Calculated properties

According to PBEsol, the (100) facet of La-Ir-Ga compound La5IrGa2 [Pbam] (15.8 Å thick film) has a work function Φ of 2.56 eV.
According to AM05, neutral Ca on the W site in Sr2CaWN4 (strontium calcium tungsten nitride) [Pmn21] (32-atom simulation cell, with respect to the elemental phases) (remark: doubtful: it includes the strain energy of another functional's geometry) has a ΔE_f of 8.50 eV.
At the r2SCAN level, the Nb-Mo-Cu compound Nb2MoCu [P4/mmm] shows a unit-cell parameter a of 3.259 Å and a lattice constant c of 5.979 Å.
At the r2SCAN level, a neutral O-site vacancy in Ba2HfFeO6 (barium hafnium iron oxide) [Fm-3m] (30 atoms/cell) shows an electronic density of states near the Fermi level (within about 0.4 eV) of 0.110 states/eV per atom, a spin polarization near the Fermi level of 99.28 %, a net spin magnetic moment per cell of 14 μ_B and a maximum local spin moment of 3.877 μ_B.
According to HSE06, Si substituting for Sn in SnS2 [I41/amd] (1 in 8) (remark: doubtful: it includes the strain energy of another functional's geometry) has a substitution energy E_sub of -0.16 eV.
At the MACE-MPA-0 (machine-learned potential) level, In2Al10P4Bi3As5 [P1] shows a mean atomic volume of 25.3 Å³ per atom.
At the DD-RSH-CAM level, Ge on the C site in potassium silver carbonate (KAgCO3) [Pcca] (25% Ge-doped) shows a calculated widest band gap in the vicinity of the Fermi level of 5.048 eV and a calculated HOMO-LUMO energy gap ΔE_HL of 5.048 eV.
According to PET-OMat-S (machine-learned potential), a neutral Ge-site vacancy (next to 2 Ge and 2 Sn) in ordered Sn0.25Ge0.75 [Cmcm] (32-atom host supercell, Ge-rich regime) has a ΔE_f of 1.66 eV.
At the PBEsol level, the (110) facet of Pt-Cu compound PtCu4 [I4/mmm] (5.8 Å thick film) shows a surface energy σ of 1.95 J/m2.
At the LDA level, a neutral Si-site vacancy in PdAl4Si (palladium aluminum silicide) [I41/amd] (48 atoms/cell) shows an electronic density of states near the Fermi level (within about 0.4 eV) of 0.300 states/eV per atom.
According to r2SCAN+SOC, the V-Zn-Ga compound VZn2Ga [P4/mmm] has a mean atomic volume of 13.7 Å³ per atom.
At the r2SCAN+SOC level, Sb on the Bi site in Zr-Pd-Bi compound ZrPd6Bi [P4/mmm] (1-in-4 replacement) shows an electronic density of states near the Fermi level (within about 0.4 eV) of 0.397 states/eV per atom.
At the HSE06 level, neutral C at an interstitial site in Ni-Ag-Cu compound NiAg2Cu5 [Pmmm] (32 atoms/cell) shows an electronic density of states near the Fermi level (within about 0.4 eV) of 0.231 states/eV per atom.
At the HSE06 level, a 2D slab of PdGeS3 [Cmc21] (N = 2 layers) shows a calculated minimum direct band gap of 2.235 eV.
According to r2SCAN+rVV10, Ti2Al4Mg2SO11 [P1] (small pair separation) (remark: doubtful: the cells may differ in a second way, such as a distortion that only some of them made, so their differences needn't come from the stated change) has a calculated widest band gap in the vicinity of the Fermi level of 2.199 eV and a calculated HOMO-LUMO energy gap ΔE_HL of 2.199 eV.
At the PBEsol level, TiTaMoCo [F-43m] shows a mean atomic volume of 14.5 Å³ per atom.
At the HSE06 level, La4RuCu2Au [Pmm2] shows a calculated band-gap energy of 0.00 eV.
At the r2SCAN level, Lu on the Cd site in rock-salt cadmium sulfide (6.25% Lu-doped) shows a unit-cell parameter a of 5.470 Å, an average nearest-neighbor distance at the 6-coordinate dopant site of 2.700 Å and a relative change in mean atomic volume of 0.916 %.
At the PET-OMat-S (machine-learned potential) level, PbGe5Se6 [P-62m] shows a formation energy from the elements of -0.14 eV atom⁻¹.
At the mBEEF level, the (11-20) facet of Ba-Rh compound Ba2Rh [P-3m1] (11.1 Å thick film) shows a work function Φ of 2.23 eV.
According to r2SCAN, Na on the Mg site in LiNbO3-type magnesium titanate [R3c] (1-in-8 replacement) has a net spin magnetic moment per cell of 1 μ_B and a maximum local spin moment of 0.132 μ_B.
At the HSE06 level, the (110) facet of monoclinic aluminum niobate (3.6 Å thick film) shows a mean nearest-neighbour (NN) spacing of 1.823 Å, a slab thickness between the outermost nuclei of 2.916 Å and a shortest interatomic distance of 1.784 Å.
At the PBEsol level, the (100) facet of Ca2HfO4 (calcium hafnium oxide) [Pbam] (11.4 Å thick film) shows an electron affinity (EA) of 3.06 eV.
When ZrSSe (P-3m1) is measured, the band gap is 1.46 eV (single crystal, n-type, approximate). According to HSE12s, neutral S on the Se site (site 1 of 4) in ZrSSe [P3m1] (36 atoms/cell) has a calculated widest band gap in the vicinity of the Fermi level of 0.924 eV and a calculated HOMO-LUMO energy gap ΔE_HL of 0.924 eV.